Simulation summary

reaction Ru(tmm)(CO)3* → Ru(tmm)(CO)2* + CO* on Ru(10-15) precovered with 8.9 CO per nm², 1.69 nm² cell, tmm: trimethylenemethane
functional: harmonic transition-state theory on rev-vdW-DF2
remark: this method missed its lab check on clean surfaces' barriers; may be too fast, as any rise to the separated fragments isn't counted
log10(reaction probability per collision from the gas) at 300 °C, site blocking by the layer ignored: 0.0

gaseous SbCl3(PMe3), name: trichloro(trimethylphosphine)antimony
functional: binary-encounter-Bethe (BEB) theory on Hartree-Fock orbitals with an ωB97M-V threshold
remark: not checked against measurements
k_ion (Maxwellian electrons, kBT = 2 eV): 6.5e-16 m³/s
k_ion (Maxwellian electrons, kBT = 3 eV): 5.2e-15 m³/s
k_ion (Maxwellian electrons, kBT = 5 eV): 3.4e-14 m³/s
k_ion (Maxwellian electrons, kBT = 10 eV): 1.8e-13 m³/s

gaseous Mo(CO)4(PMe3), name: tetracarbonyl(trimethylphosphine)molybdenum
functional: G0W0@ωB97X-D3(BJ)//ωB97X-D3(BJ)
remark: not checked against measurements
ionisation energy of occupied level 13, counted from the highest, degenerate levels grouped: 15.3 eV
ionisation energy of occupied level 14, counted from the highest, degenerate levels grouped: 15.4 eV
ionisation energy of occupied level 15, counted from the highest, degenerate levels grouped: 15.4 eV
ionisation energy of occupied level 16, counted from the highest, degenerate levels grouped: 15.9 eV
ionisation energy of occupied level 17, counted from the highest, degenerate levels grouped: 17.5 eV
ionisation energy of occupied level 18, counted from the highest, degenerate levels grouped: 18.1 eV

bare Cu(100), ordered monolayer of the alcohol C4H10O (R-OH → RO* + ½ H2, R = butyl)
functional: optB88-vdW on rev-vdW-DF2 geometries
remark: this kind of calculation missed its lab check
surface density that minimises the energy per adsorbed molecule (3.94, 4.51 and 5.26 compared): 5.26 molecules/nm²

α-cristobalite SiO2 (101) with silanol number αOH = 4.9 nm⁻² (single silanols), C atom (in C5H12CuNO; bonded to 2 H, N and C) of the adsorbed product of the step O-H* + Cu(dmap)2 → O-Cu(dmap)* + Hdmap (dmap = 1-dimethylamino-2-propoxo), coverage 0.61 × 10¹⁴ cm⁻²
functional: r²SCAN+rVV10
remark: the product may have lower forms
minimum bond distance r_min(C–H): 1.09 Å
longest C-H bond distance: 1.10 Å
internuclear distance of the carbon-nitrogen bond: 1.48 Å
interatomic distance between bonded C atoms: 1.52 Å
perpendicular height above the outermost heavy atom of the adsorbate-free substrate: 2.3 Å

WS2 in P6_3/mmc, #194, 2H, (10-10)[-12-10] shear, all other stress components relaxed
functional: r²SCAN+rVV10
strain energy at 1.4% shear strain: 1.1 meV atom⁻¹
strain energy at 3.5% shear strain: 6.8 meV atom⁻¹
strain energy at 7% shear strain: 26.6 meV atom⁻¹
strain energy at 10.5% shear strain: 58.3 meV atom⁻¹

Si3H8* → SiH3SiH2* + SiH3* on tetragonal MoSi2(112) (Si-terminated) with 8.1 Cl/nm² preadsorbed, cell cross-section 1.24 nm^2
functional: harmonic transition-state theory on optB88-vdW//rev-vdW-DF2
remark: the same calculation in rev-vdW-DF2 missed its lab check on clean surfaces' barriers; the surface itself rearranges; the layer has a lower arrangement that the search missed; the layer rearranges into a higher form than its reference, and a lower one may exist; may include a further rebuilding of the surface; DFT didn't follow the whole path
log10 of the forward rate coefficient in s⁻¹ at 200 °C: -21.3
log10 of the forward rate coefficient in s⁻¹ at 300 °C: -15.6
log10 of the forward rate coefficient in s⁻¹ at 400 °C: -11.5

reactant complex of the gas-phase protolysis WH2Cp2 + CH3CH2OH → WH2(CH3CH2O)Cp + CpH, spin multiplicity 1
functional: r²SCAN-D4//ωB97X-D3(BJ)
remark: not checked against measurements
H(298 K) − ΣH(free reactants, 298 K): -30.1 kJ mol⁻¹

fluorine interstitial near the heterointerface of an amorphous Al2O3 film on amorphous InGaZnO4, 0.2 Å into the amorphous Al2O3 from interface 1, bonded to 2 Al at charge +1, bonded to 3 Al at charge -1, Fermi level at the VBM of amorphous InGaZnO4, against F2 molecules
functional: HISS
remark: one site in one model; not checked against measurements
E_f (q = -1): 0.45 eV

Cl-terminated Ge(100)-(2×1) (one Cl per dimer atom), recoil ejection of GeCl from the surface, kick 25° from the outward normal at a random open azimuth to the group GeCl as a whole, which has 3 Ge-Ge bonds to the surface and whose Ge lies 2.03 Å below the highest atom, 1.28 nm² cell at 0 K, one trajectory after a recoil of 6.356 eV, the departing fragment being the kicked atoms with any ligands that hung on them, less any that have broken away
functional: r²SCAN molecular dynamics
normal kinetic energy of the departing fragment at 198.44 fs: 0.68 eV
normal kinetic energy of the departing fragment at 242.41 fs: 0.56 eV
normal kinetic energy of the departing fragment at 304.89 fs: 0.45 eV
normal kinetic energy of the departing fragment at 354.01 fs: 0.46 eV

Mo3Al in Pm-3n, Sn on Al's site
functional: PBEsol on r²SCAN geometries
remark: not checked against measurements
solution energy of Sn relative to bulk Sn and bulk Al: 1.08 eV

TiN(001)/m-HfO2(010)/TiN(001) stack, N atom (bonded to 5 Ti at 2.04 to 2.08 Å; 2.2 Å from the defect's centre; 4.2 Å into the electrode from the electrode's other outer plane) at a Ti vacancy (4.2 Å into the electrode from the electrode's outer plane) in a stack
functional: PBEsol ΔSCF on r²SCAN geometries
remark: atoms' shifts narrowly missed their lab check; one small model of the interface; the stack has a lower, rebuilt form
ΔEB(N 1s) relative to the same atom in the defect-free system: -0.56 eV
initial-state contribution to the N 1s core-level shift relative to the same atom without the defect: -0.52 eV
contribution of final-state screening to the nitrogen 1s XPS shift compared with the same atom without the defect: -0.04 eV

a bilayer of GaSe-type Ga2SSe (Se-Ga-Ga-S from the bottom) on HfS2 in AbC BaaB stacking, sites lettered from the bottom, anions in capitals, strained to a common lattice
functional: r²SCAN+rVV10
remark: not checked against measurements
energy relative to AbC AccA stacking: 12.85 meV per unit cell
interlayer gap Δz between the interfacial atomic planes: 3.252 Å
out-of-plane potential difference (top minus bottom, in vacuum): -227.4 mV
interlayer shear mode of rigid layers: 11.3 cm^-1
wavenumber of the rigid-layer breathing mode: 27.6 cm^-1
net electron gain of the top layer from the bottom layer: 0.15 ×10¹² cm⁻²

non-crystalline In-Ga oxide of metal composition In:Ga = 1:2, Ga atom (bonded to 5 O; 3.87 Å from the defect) at an O vacancy with one H 2.3 Å away (charge -1; as H on metal; the missing O was bonded to 1 In and 3 Ga; the metals nearest to the vacant site are Ga at 1.6 Å, Ga at 1.7 Å, Ga at 2.3 Å, In at 2.7 Å and Ga at 3.3 Å)
functional: r2SCAN
remark: such values missed their lab check; a learned potential made the glass; metals trap two of the electrons, and in HSE06 such forms are almost never as stable as charge +1
NQCC C_Q for Ga-71: 12.4 MHz
quadrupolar asymmetry parameter ηQ: 0.88

the gas-phase dissociative ionization e⁻ + ZrF4(CO) → ZrF3(CO) + F⁺ + 2 e⁻
functional: CCSD(T)//ωB97X-D3(BJ)
remark: not checked against measurements
thermochemical onset at 0 K: 23.98 eV

hydroxyl-covered m-HfO2(-111) with terminal OH at 2.3/nm², bridging OH at 2.3/nm² and H2O at 2.3/nm², surface Hf atom (bonded to 7 O; 2.0 Å below the adsorbate-free surface's top heavy atom) beside reacted HCl (split into Cl (on Hf) and H (on O)), coverage 0.76 × 10¹⁴ cm⁻²
functional: HSE06 ΔSCF on r²SCAN+rVV10 geometries
remark: its lab check passed, but had no case like this; other products may be lower; less sure for a transition metal in a compound
Hf 4f7/2 binding energy shift relative to the substrate peak: 0.28 eV